{"compound": "Mn2Fe4CoNi5", "space_group": "Pmm2", "method": "PBEsol", "formation energy per atom [eV atom⁻¹]": 0.00}
{"compound": "rhombohedral Ta₂NbWC₃", "space_group": "R3m, #160", "method": "r²SCAN", "formation energy per atom [eV atom⁻¹]": -0.51}
{"compound": "Li2TlAsSeS3", "space_group": "Cm", "method": "MS-PBEl", "formation energy per atom [eV atom⁻¹]": -0.64}
{"compound": "tetragonal ZnCdSi₂As₄", "space_group": "I4̄, #82", "method": "LDA", "formation energy per atom [eV atom⁻¹]": -0.13}
{"compound": "hexagonal Sc₃RuCo₂Sn₃", "space_group": "P6̄2m, #189", "method": "PBEsol", "formation energy per atom [eV atom⁻¹]": -0.54}
{"compound": "monoclinic Fe₂In₃GaSe₈", "space_group": "C2, #5", "method": "PBEsol", "formation energy per atom [eV atom⁻¹]": -0.36}
{"compound": "monoclinic Co₅Ni₄CuAg₂", "space_group": "Cm, #8", "method": "MACE-MPA-0 (machine-learned potential)", "formation energy per atom [eV atom⁻¹]": 0.20}
{"compound": "rhombohedral RhBiS₂", "space_group": "R3̄m, #166", "method": "r²SCAN", "formation energy per atom [eV atom⁻¹]": -0.48}
{"compound": "orthorhombic MgFeAlO₄", "space_group": "Imma, #74", "method": "PBEsol", "remark": "not the ground state", "formation energy per atom [eV atom⁻¹]": -2.33}
{"compound": "tetragonal MoRh₄Pt₄", "space_group": "I4/mmm, #139", "method": "SOGGA", "remark": "doubtful: it includes the strain energy of another functional's geometry", "formation energy per atom [eV atom⁻¹]": -0.19}
{"compound": "tetragonal Ta₈Sn", "space_group": "I4/mmm, #139", "method": "r²SCAN+SOC", "remark": "doubtful: it includes the strain energy of another functional's geometry", "formation energy per atom [eV atom⁻¹]": -0.01}
{"compound": "trigonal SrBiAsS₆", "space_group": "P312, #149", "method": "rVV10", "remark": "doubtful: it includes the strain energy of another functional's geometry", "formation energy per atom [eV atom⁻¹]": -0.38}
{"compound": "CoNi", "space_group": "R-3m", "method": "r²SCAN+rVV10", "remark": "doubtful: it includes the strain energy of another functional's geometry", "formation energy per atom [eV atom⁻¹]": 0.00}
{"compound": "tetragonal Ti₄Hf₃C₃N₄", "space_group": "I4mm, #107", "method": "PBEsol", "formation energy per atom [eV atom⁻¹]": -1.47}
{"compound": "orthorhombic Zr₂AuB₂", "space_group": "Cmmm, #65", "method": "r²SCAN+SOC", "remark": "doubtful: it includes the strain energy of another functional's geometry", "formation energy per atom [eV atom⁻¹]": -0.83}
{"compound": "rhombohedral Hg₂Zn₃SeTe₄", "space_group": "R3m, #160", "method": "HSE06", "formation energy per atom [eV atom⁻¹]": -0.49}
{"compound": "In4GaP4As", "space_group": "I-4m2", "method": "PBEsol+D3", "remark": "doubtful: it includes the strain energy of another functional's geometry", "formation energy per atom [eV atom⁻¹]": -0.22}
{"compound": "tetragonal Sc₄PdGa₃", "space_group": "P4/mmm, #123", "method": "optB88-vdW", "remark": "doubtful: it includes the strain energy of another functional's geometry", "formation energy per atom [eV atom⁻¹]": -0.70}
{"compound": "VNbO4", "space_group": "C2/m", "method": "AM05", "remark": "doubtful: it includes the strain energy of another functional's geometry", "formation energy per atom [eV atom⁻¹]": -2.52}
{"compound": "monoclinic ZrV₂Te₆", "space_group": "C2/m, #12", "system": "nanosheet, 1 monolayer", "method": "r²SCAN", "remark": "doubtful: it includes the strain energy of another functional's geometry", "formation energy per atom [eV atom⁻¹]": -0.61}
{"compound": "monoclinic MgHgS₂", "space_group": "Cm, #8", "method": "PBEsol+D3(BJ)", "remark": "doubtful: it includes the strain energy of another functional's geometry", "formation energy per atom [eV atom⁻¹]": -0.87}
{"compound": "tetragonal Mg₄In₃Ga", "space_group": "P4/mmm, #123", "method": "r²SCAN", "formation energy per atom [eV atom⁻¹]": -0.13}
{"compound": "Hf2Au3", "space_group": "I4/mmm", "method": "GAM", "remark": "doubtful: it includes the strain energy of another functional's geometry", "formation energy per atom [eV atom⁻¹]": -0.20}
{"compound": "monoclinic In₃GaAl₂As₅P", "space_group": "Cm, #8", "method": "r²SCAN", "formation energy per atom [eV atom⁻¹]": -0.48}